Computed values

ordered HfAs₀.₅P₀.₅ in R-3m, no. 166
functional: OFR2
D(E) averaged from about 0.2 eV below to about 0.2 eV above EF: 0.397 states/eV per atom
Fermi-surface average of vF: 5.710 10⁵ m/s

Cs2Cd2SnTe4 in C2/m
functional: r²SCAN
directionally averaged hole effective mass (harmonic mean): 0.841 mₑ

A15 Nb3Ge in Pm-3n
functional: PET-OMat-S (machine-learned potential)
Voigt–Reuss–Hill shear modulus: 62.75 GPa
E_VRH: 166.6 GPa
elastic constant C11: 256.0 GPa
elastic constant C12: 113.1 GPa
elastic constant C44: 57.56 GPa
Poisson's ratio (Hill): 0.327

Ta4Nb4CN3 in P3m1, neutral N interstitial, 48-atom cell, from the pure elements
functional: GGA-PBEsol
E_form: -1.62 eV

La₃MoO₆ in R-3, no. 148
functional: r²SCAN
remark: not the ground state
largest local spin magnetic moment μ_spin: 2.014 μB

stannite-type Cu₂ZnSiTe₄, Hg(Zn), site fraction 1/4
functional: GGA-PBEsol
ΔE_sub: 0.48 eV

In3Se2S2 in C2/m, (010) surface, 7.7 Å film
functional: r²SCAN+D3(BJ)-ATM
E_vac − E_VBM: 6.02 eV

NbRu₂RhAl₂ in P4mm, no. 99, Au(Ru) (8-fold site), site fraction 1/8
functional: mBEEF
remark: doubtful: it includes the strain energy of another functional's geometry
ΔE_sub: 0.48 eV

BaIn₂Te₄ in P4/nbm, no. 125, neutral V(In) (site 1 of 2), vs. pure elements, 28 atoms/cell
functional: GGA-PBEsol
E_form: 2.64 eV

TiSn2PtSe8 in P3m1, neutral Se vacancy (site 7 of 8), 36-atom cell, from the pure elements
functional: r²SCAN+rVV10
E_form: 1.53 eV

Nb3Ir4Zn in P4/mmm, In substituting for Zn, 1 in 4
functional: r²SCAN
D(E) averaged from about 0.4 eV below to about 0.4 eV above EF: 0.730 states/eV per atom

Ni₂InTe in Pbcm, no. 57
functional: PET-OMat-S (machine-learned potential)
Voigt–Reuss–Hill shear modulus: 39.05 GPa
E_VRH: 103.1 GPa
Poisson's ratio (Hill): 0.320
longitudinal acoustic velocity (polycrystalline average): 4.202 km s⁻¹
polycrystalline shear wave velocity: 2.160 km s⁻¹
θD^el: 275.6 K

CaPd₄In₂Sn in R-3m, no. 166
functional: HSE12s
D(E) averaged from about 0.4 eV below to about 0.4 eV above EF: 0.277 states/eV per atom

KYSiSe₃S in P2₁, no. 4
functional: evGW@r²SCAN
calculated E_gap: 4.35 eV

SrScAs in I4/mmm, no. 139, Na(Sr), site fraction 1/10
functional: HSE
D(E) averaged from about 0.4 eV below to about 0.4 eV above EF: 0.718 states/eV per atom

LaAg3Al2 in P6/mmm, Zn substituting for Al, 1 in 12
functional: BLYP
remark: doubtful: it includes the strain energy of another functional's geometry
ΔE_sub: 0.11 eV